First-principles data

Compound, Space group, Functional, Remark, Result
ZrPd₂P₂, P-3m1, PBEsol, without LO-TO splitting, highest optical phonon frequency at Γ 332 cm^-1
YAu₅, P4/mmm, r2SCAN, -, intrinsic resistivity at 300 K 15 μΩ-cm